PbBrI (space group No. 166), +2% biaxial strain in the (0001) plane, other dimensions held; DFT-LDA (remark: without LO-TO splitting); highest-frequency Γ mode without LO–TO splitting 133 cm-1
FeB-type titanium monosilicide; DFT-LDA (remark: without LO-TO splitting); highest-frequency Γ mode without LO–TO splitting 468 cm-1
Ta3ZrW2 (space group No. 123), +3% uniaxial strain along [001], other dimensions held; EAM (force field) (remark: without LO-TO splitting); highest-frequency Γ mode without LO–TO splitting 171 cm-1
BaAuZn2 (space group No. 166), on the lattice of BaPdZn2; HSE (remark: without LO-TO splitting); highest-frequency Γ mode without LO–TO splitting 168 cm-1